adsorbate-free Mo(110), surface Mo atom (bonded to 10 Mo, and to Si of the adsorbate; level with the adsorbate-free surface's top heavy atom; one of 2 alike) beside intact adsorbed SiF2, areal coverage of 0.89 per square nanometer / r2SCAN+rVV10 / shortest bond length Mo-Mo: 2.69 Å / longest bond length Mo-Mo: 3.18 Å / bond length Mo-Si (to the adsorbate): 2.45 Å
reactant complex of the gas-phase protolysis Mo((CH3)3CN)2Cl2 + N2H4 → Mo((CH3)3CN)2(NH2NH)Cl + HCl, calculated as a singlet / PBE0-D3(BJ)//ωB97X-D3(BJ) (remark: not checked against measurements) / enthalpy at 298 K relative to the separated reactants: -75.1 kJ/mol
gas-phase ligand exchange between TiH₃I and AlH₃ to form TiH₄ and AlH₂I / collision-limit rate theory on CCSD(T)//ωB97X-D3(BJ) (remark: not checked against measurements; no saddle was found, and the real rate may be far lower; the pair may be trapped as a complex) / log10 of an upper bound on the rate constant in cm³ molecule⁻¹ s⁻¹ (100 °C, high-pressure limit): -17.6 / log10 of an upper bound on the rate constant in cm³ molecule⁻¹ s⁻¹ (200 °C, high-pressure limit): -15.9 / log10 of an upper bound on the rate constant in cm³ molecule⁻¹ s⁻¹ (300 °C, high-pressure limit): -14.7 / log10 of an upper bound on the rate constant in cm³ molecule⁻¹ s⁻¹ (400 °C, high-pressure limit): -13.9
rearranged form of amorphous Si₃N₄ with F and NH, after adsorbing 3.4 HF per nm², surface area of 1.16 nm² per cell / r2SCAN+rVV10 (remark: a rebuilt layer, which a real surface needn't reach; from a provisional projection; one patch of a glass that a learned potential made) / mean H-N ICOHP (added H bonded to 1 N): -8.93 eV / mean H-N bond order ICOBI (added H bonded to 1 N): 0.83
O vacancy near the interface of monoclinic-phase HfO₂(001) on an amorphous SiO₂ layer, 0.8 Å into the monoclinic HfO2 from interface 2, total charge 0, reaction: among the atoms of the O vacancy + H2, a step that forms Hf-H / r2SCAN+rVV10 (remark: one path at one site in one model; a more direct path may be much lower; the start was held apart, and is no minimum; a doubtful saddle; no saddle lies above both ends; not checked against measurements) / forward barrier: 0.00 eV
interstitial O near the interface of SiO2 on 4H-SiC(1-100), 0.1 Å into the amorphous SiO2 from interface 2, bonded to 3 Si at charge +2, bonded to 2 Si at charge -2 / HSE (remark: one site in one model; its rebonding leaves an atom further out short of a bond; its depth differs with its charge; this method missed its lab check) / effective correlation energy U (charge -1): -0.62 eV
amorphous GaZnO_x (Ga/Zn = 2/1), Zn atom (bonded to 4 O; 2.63 Å from the defect) at interstitial H (charge +1; as a hydroxyl; nearest metals Ga at 2.5 Å, Zn at 2.6 Å, Ga at 3.2 Å, Zn at 3.3 Å and Ga at 3.3 Å) / r²SCAN (remark: such values missed their lab check; a learned potential made the glass; includes a lasting rearrangement of the glass) / quadrupole coupling C_Q of ⁶⁷Zn: 33.9 MHz / field-gradient asymmetry η: 0.59
alpha-aluminum(III) oxide, Ta-on-Al substitution, spin state with total moment 3 μB for defect charge -1 and 2 μB for defect charge -2 / DD-r2SCAN (remark: such values missed their lab check) / relaxation energy (charge -1, from the geometry of charge -2): 2.48 eV
gas-phase ion-pair formation e⁻ + Me2NNH2 → NMe2⁺ (rearranged) + NH2⁻ + e⁻, parent molecule: 1,1-dimethylhydrazine / CCSD(T)//ωB97X-D3(BJ) (remark: not checked against measurements) / thermochemical threshold energy at 0 K: 7.59 eV
reaction Ru(dmbd)(CO)3* → Ru(CO)3* + dmbd* on Ru(10-15) precovered with 1.2 dmbd per nm², 1.69 nm² cell, dmbd: 2,3-dimethylbutadiene / r2SCAN+rVV10//rev-vdW-DF2 (remark: the same calculation in rev-vdW-DF2 missed its lab check on clean surfaces' barriers; the clean surface was searched harder than the layer) / energy of the transition state less that on the clean surface, both relative to the gas: 0.62 eV
InGaZnO₄ (amorphous, quench rate = 270 K/ps), O atom (neighbours Ga at 1.88 Å (which has 4 O), In at 2.08 Å (5 O), Zn at 2.28 Å (5 O), In at 2.36 Å (6 O)), defect-free, melt-quenched sample 7, broadened by 1 eV, energy scale aligned to the experimental peak of ZnO / LAK with a full core hole on r2SCAN geometries (remark: not checked against measurements; a learned potential made the glass) / peak cross-section of the O K-edge absorption (1st of 3 peaks): 1.05 Mb / peak cross-section of the O K-edge absorption (2nd of 3 peaks): 0.71 Mb / peak cross-section of the O K-edge absorption (3rd of 3 peaks): 0.54 Mb
Be-doped monoclinic ZrO₂ (P21/c) with Be on 3.12% of cation sites and charge-compensating vacancies on 1.56% of O sites, film constrained in plane to the (111) net of the polar phase, biaxially strained by +2%, own lowest-energy orientation, alloy modeled by one Zr₃₁BeO₆₃ SQS / LDA (remark: not checked against measurements) / energy relative to the polar Pca21 film: -26.1 meV per formula unit